{"compound": "triclinic Hg₃Sb₂O₂F₈", "space_group": "P1̄, #2", "method": "r2SCAN+rVV10", "net magnetization [Bohr magnetons per atom]": 0.00}